melt-quenched amorphous InGaZnO4 (quench rate 270 K/ps), O atom (bonded to 3 In and 1 Zn; 3.57 Å from the defect) at interstitial H (charge -1; as a hydroxyl; nearest metals Zn at 2.5 Å, In at 2.7 Å, Ga at 2.9 Å, In at 3.0 Å and In at 3.0 Å) by LAK on r²SCAN geometries (remark: such values missed their lab check; a learned potential made the glass; it may ionize in a larger cell; metals trap two of the electrons, and in HSE06 such forms are almost never as stable as charge +1) -> oxygen-17 quadrupolar coupling C_Q 2.98 MHz